{"compound": "bare InP(110)", "system": "surface In atom (bonded to 3 P, and to O of the adsorbate; 0.5 Å below the adsorbate-free surface's top heavy atom) beside intact adsorbed H2O2, coverage 0.68 per nm²", "method": "HSE06 ΔSCF on r2SCAN+rVV10 geometries", "remark": "its lab check passed, but had no case like this; its calibration, in a metal, may not carry over; at best metastable, as a reacted form is lower", "BE(In 3d5/2) relative to E_vac of the surface prior to adsorption (single-line experimental calibration) [eV]": 449.34}
{"compound": "indium zinc oxide (amorphous, 1 In per 3 Zn)", "system": "O atom (of a hydroxyl; neighbours Zn at 1.91 Å (which has 4 O), In at 2.16 Å (5 O), In at 2.17 Å (6 O); H at 1.073 Å; 1.07 Å from the defect) at interstitial H (charge +1; as a hydroxyl; nearest metals Zn at 2.4 Å, Zn at 2.5 Å, In at 2.6 Å, In at 2.7 Å and In at 2.7 Å)", "method": "r2SCAN meta-GGA", "remark": "not checked against measurements; a learned potential made the glass; without the cell's charged background, about 0.2 eV higher per unit of positive charge; with the core hole its sign may differ", "O 1s binding energy shift without final-state effects, relative to the O average in the defect-free film [eV]": 0.49, "initial-state chemical shift of the O 1s XPS binding energy from the same atom's defect-free value [eV]": 0.95}
{"compound": "gaseous InCl2(StBu)", "system": "name: (tert-butanethiolato)dichloroindium", "method": "G0W0@ωB97X-D3(BJ)//ωB97X-D3(BJ)", "remark": "not checked against measurements", "ionisation energy of occupied level 14, counted from the highest, degenerate levels grouped [eV]": 21.8, "ionisation energy of occupied level 15, counted from the highest, degenerate levels grouped [eV]": 22.9, "ionisation energy of occupied level 16, counted from the highest, degenerate levels grouped [eV]": 23.8, "ionisation energy of occupied level 17, counted from the highest, degenerate levels grouped [eV]": 24.4, "ionisation energy of occupied level 18, counted from the highest, degenerate levels grouped [eV]": 25.7, "ionisation energy of occupied level 19, counted from the highest, degenerate levels grouped [eV]": 25.7}
{"compound": "clean (010) face of orthorhombic NiSi (Pnma, shortest axis b)", "system": "surface Si atom (bonded to 4 Ni and Si, and to Zr of the adsorbate; 0.2 Å above the adsorbate-free surface's top heavy atom) beside intact adsorbed ZrCp(NMe2)3, adsorbed at an areal density of 0.44/nm²", "method": "r2SCAN ΔSCF on r2SCAN+rVV10 geometries", "remark": "its lab check passed, but had no case like this; the thin slab distorts; the surface is metastable, as it has a lower form; partly dissociated, with a bond stretched by over 18%", "binding energy of the Si 2p3/2 photoemission line (zero at the Fermi level, calibrated using one measured line) [eV]": 98.76, "Si 2p3/2 chemical shift referenced to the substrate's own Si 2p3/2 line [eV]": -0.81, "initial-state Si 2p3/2 chemical shift referenced to the substrate signal [eV]": -0.69, "final-state relaxation term in BE(Si 2p3/2) − BE(substrate Si 2p3/2) [eV]": -0.12}
{"compound": "h-BN", "space_group": "P6₃/mmc", "system": "carbon–vacancy defect pair (C_B–V_B), at the measured lattice, charge 0, spin 1, about Cs symmetry, nucleus: N with 1 C at 1.30 Å and 1 B at 1.45 Å, 2.77 Å from the atom with the most spin", "method": "HSE06 hybrid DFT", "remark": "not fully relaxed", "net p-electron spin within the atom's projector augmented-wave sphere [electrons]": 0.157}
{"compound": "a-SiO₂ with 4.1 surface OH sites per nm²", "system": "band of the O-H stretch of weakly hydrogen-bonded OH bonded to Si (one mode per cell) at the reacting site before the step O-H* + (O)2Hf(C5H5)(NMe2)* → (O)3Hf(C5H5)* + HNMe2 (earlier: HfCp(NMe2)3 binds at O-H and loses NMe2 as HNMe2, then the grafted group loses NMe2 as HNMe2 to another O-H), in-plane cell area of 1.5 nm²", "method": "DFT (PBEsol)", "remark": "not checked against measurements; one small patch, and a learned potential made the glass; rough, from few k-points", "in-plane IR intensity per cell (x + y) [km/mol]": 320}
{"compound": "Pca2₁ HfO₂ with Al on 6.25% and W on 3.12% of the cation sites", "system": "zero external stress, single Hf₂₉Al₂WO₆₄ SQS cell, lowest-lying free (unconstrained) switching path found, 32-f.u. cell", "method": "r2SCAN+rVV10", "V/N_cation at the transition state [Å^3]": 33.14, "calculated band gap Eg (at the transition state) [eV]": 3.26}
{"compound": "zinc-blende BP", "system": "gadolinium atom occupying a boron lattice site (Gd_B)", "method": "HSE06 hybrid DFT", "remark": "not converged with the cell's size", "E_ZPL (electron capture, initial charge +1) [eV]": 1.57, "E_rel (e⁻ capture at q = +1) [eV]": 0.14, "average phonon energy for electron capture in charge state +1 [meV]": 52, "lower bound on the electron–phonon coupling strength (Huang–Rhys S) for electron capture at defect charge +1": 2.7, "classical NMP barrier (e⁻ capture, initial charge state +1) [eV]": 3.66, "PL peak position for radiative electron capture by the +1 charge state [eV]": 1.43}
{"compound": "aqueous-phase hydrolysis of the Zr-O linkage by H₃O⁺ in the ZrF₃-OZr(OH)₃ cluster representing ZrO₂", "system": "3 extra explicit H2O, [etchant] = 1 M, hydrolysis pathway", "method": "ωB97M-V/SMD//B3LYP-D4", "remark": "this method missed its lab check; the metal has fewer neighbors than in many solids, so may react far more easily than its film; the metal may hold too few waters; ωB97M-V's barriers on metals are below measured ones; forms with a further bridge, which can be much lower, were left out", "Gibbs free energy of activation ΔG‡ at 25 °C for the greatest climb from the reactants or any previously reached minimum [kJ/mol]": 59.5, "log10 k (Eyring, per bond, k in s⁻¹, 25 °C, 1 M etchant)": 2.4}
{"compound": "Al3 Cu2", "space_group": "P-3m1", "system": "free-standing 1.16 nm diameter [2-1-10] nanowire, Al₁₈Cu₁₂ per period, 30 atoms in total", "method": "PBEsol on rescaled r2SCAN geometries", "remark": "this method missed its lab check on elements' work functions", "work function Φ [eV]": 4.30}
{"compound": "amorphous In-Ga-Zn-O (In:Ga:Zn = 3:2:1)", "system": "O atom (bonded to 4 In at 2.14 to 2.23 Å), defect-free, melt-quenched sample 3", "method": "r2SCAN meta-GGA", "remark": "such values missed their lab check; a learned potential made the glass", "electric quadrupole coupling constant C_Q of the O-17 nucleus [MHz]": -1.58, "ηQ": 0.28}
{"compound": "amorphous In-Ga-Zn-O (In:Ga:Zn = 1:2:1)", "system": "In atom (with a share of the trapped electrons; neighbours O at 2.06, 2.15, 2.33 and 2.64 Å; nearest metal Zn at 2.53 Å; 3.44 Å from the defect) at interstitial H (charge -1; as a hydroxyl; nearest metals Zn at 2.3 Å, Zn at 2.4 Å, Ga at 2.6 Å, Zn at 2.8 Å and Ga at 3.1 Å)", "method": "LAK ΔSCF on r2SCAN geometries", "remark": "not checked against measurements; a learned potential made the glass; metals trap two of the electrons, and in HSE06 such forms are almost never as stable as charge +1; without the cell's charged background, about 0.2 eV higher per unit of positive charge", "In 3d core-level binding energy shift relative to the In average in the defect-free film [eV]": -0.36}
{"compound": "SiF₄ on the bare (111) surface of bixbyite In₂O₃", "system": "0.56 intact molecules per nm²", "method": "r2SCAN+rVV10", "remark": "at best metastable, as a reacted form is lower in r2SCAN+rVV10", "shortest bond from adsorbate F to surface In [Å]": 2.16, "shortest bond from adsorbate Si to surface O [Å]": 1.68, "largest adsorption-induced change in Si-F bond length [Å]": 0.232}
{"compound": "HCHO* → CH₂* + O* on Ru(0001) precovered with 11.8 O/nm²", "system": "in-plane cell area 1.02 nm²", "method": "rev-vdW-DF2", "remark": "the barrier may be too high, as the path starts above the reactants' lowest state; the layer rearranges into a higher form than its reference, and a lower one may exist", "length of the breaking C-O bond in the transition state [Å]": 2.06, "imaginary frequency of the transition state (magnitude, rigid slab) [cm^-1]": 381, "net adsorbate charge at the transition state from Bader analysis [e]": -0.63, "zero-point energy correction to the forward activation energy [eV]": -0.07}
{"compound": "indium gallium oxide (amorphous, 1 In per 1 Ga)", "system": "Ga atom (with a share of the trapped electrons; neighbours O at 1.85, 1.87 and 1.94 Å; nearest metal Ga at 2.45 Å; 1.4 Å from the defect) at an O vacancy (charge 0; the missing O was bonded to 3 Ga; nearest metals Ga at 1.4 Å, Ga at 1.9 Å, Ga at 2.3 Å, In at 3.4 Å and Ga at 3.7 Å)", "method": "r2SCAN ΔSCF", "remark": "not checked against measurements; a learned potential made the glass", "Ga 2p core-level binding energy shift relative to the Ga average in the defect-free film [eV]": -0.79}
{"compound": "gaseous Ir(MeCp)(CO)2", "system": "name: dicarbonyl(methylcyclopentadienyl)iridium", "method": "G0W0@ωB97X-D3(BJ)//ωB97X-D3(BJ)", "remark": "not checked against measurements", "ionisation energy of occupied level 19, counted from the highest, degenerate levels grouped [eV]": 17.4, "ionisation energy of occupied level 20, counted from the highest, degenerate levels grouped [eV]": 18.3, "ionisation energy of occupied level 21, counted from the highest, degenerate levels grouped [eV]": 18.4, "ionisation energy of occupied level 22, counted from the highest, degenerate levels grouped [eV]": 18.7, "ionisation energy of occupied level 23, counted from the highest, degenerate levels grouped [eV]": 18.9, "ionisation energy of occupied level 24, counted from the highest, degenerate levels grouped [eV]": 22.0}
{"compound": "Ca1 F2", "space_group": "Fm-3m", "system": "oxygen–vacancy defect pair (O_F–V_F), most stable configuration of each charge state", "method": "HSE06 hybrid DFT", "remark": "not checked against measurements", "trace of the relaxation volume tensor for q = -1, EF at the VBM [Å^3]": 6.4, "relaxation volume in charge state -1 with the Fermi level at the conduction band minimum [Å^3]": -5.8}
{"compound": "the gas-phase protolysis RhCp(CO)2 + CH3C(O)OH → Rh(CH3C(O)O)(CO)2 + CpH", "method": "PBE0-D3(BJ)//ωB97X-D3(BJ)", "remark": "the same calculation in ωB97M-V missed its lab check on activation energies; part of the path wasn't followed, so the barrier may be higher", "activation enthalpy ΔH‡ at 298 K for the singlet pathway from isolated reactants [kJ/mol]": 82.1}
{"compound": "Ni(iPr-amd)2 adsorbed on Al/Ni-terminated NiAl(110) precovered with 12.2 Al per nm²", "system": "1.64 nm² cell, iPr-amd: N,N'-diisopropylacetamidinate", "method": "r2SCAN+rVV10//rev-vdW-DF2", "remark": "the same calculation in rev-vdW-DF2 missed its lab check on clean surfaces; the surface itself rearranges; it binds differently on the clean surface", "shift in adsorption energy vs. the clean surface (positive if weaker) [eV]": -1.21}
{"compound": "fluorinated α-Al₂O₃(0001) with 10.2 F/nm²", "system": "ligand transfer F* + GeCl4 → Cl* + GeFCl3, which hands Cl to a top Al atom (originally bonded to 2 O and 2 F), surface area of 1.37 nm² per cell", "method": "rev-vdW-DF2//r2SCAN+rVV10", "remark": "not checked against measurements; the starting site has a lower form", "E_ads before reaction (negative = bound) [eV]": -0.30, "overall reaction energy, separated reactants to separated products [eV]": 0.32, "ΔE_rxn (separated reactants → adsorbed products, before desorption) [eV]": -0.19, "product desorption energy [eV]": 0.51}
{"compound": "dissociation of adsorbed MoOF₄ into adsorbed MoOF₃ and F on Al-precovered Mo(110) (14.3 Al atoms per nm²)", "system": "in-plane cell area 1.12 nm²", "method": "harmonic transition-state theory on r2SCAN+rVV10//rev-vdW-DF2", "remark": "the same calculation in rev-vdW-DF2 missed its lab check on clean surfaces' barriers; may be too fast, as any rise to the separated fragments isn't counted", "log10 of the fraction of gas-phase collisions with the surface that lead to reaction at 300 °C": 0.0}
{"compound": "W-doped Zn₂SnO₄ (P₄₁₂₂) with 6.25% of the Sn sites substituted (7.7×10²⁰ cm⁻³)", "system": "periodically repeated neutral dopants, lattice constants fixed at the undoped r2SCAN values, no SOC", "method": "r2SCAN meta-GGA", "remark": "not checked against measurements; dopant states pin the Fermi level, so the carrier count is an estimate", "Ω_cell × rms electron–dopant matrix element Mkk′ for k and k′ 0.63 Å⁻¹ apart at 1.11 eV from the band edge [eV Å³]": 46}
{"compound": "transition state for conversion of AlH(CH₃)(OH) and H₂O into AlH(OH)₂ and CH₄ by homogeneous vapor-phase protonolysis", "system": "via the spin-singlet route", "method": "ωB97X-D3(BJ)", "length of the Al-C bond being cleaved [Å]": 2.11, "breaking-bond Al-C MBO": 0.68, "length of the H-O bond being cleaved [Å]": 1.19, "breaking-bond H-O MBO": 0.49, "Al-O distance (forming bond) [Å]": 1.87, "Mayer bond order between the bond-forming Al and O atoms": 0.67}
{"compound": "the gas-phase ligand exchange Ru(C2H5)Cp(CO)2 + SiH(CH3)3 → RuHCp(CO)2 + Si(CH2CH3)(CH3)3", "method": "PW6B95-D3(BJ)//ωB97X-D3(BJ)", "remark": "not checked against measurements", "enthalpy change of the reaction at 298 K [kJ/mol]": -63.8}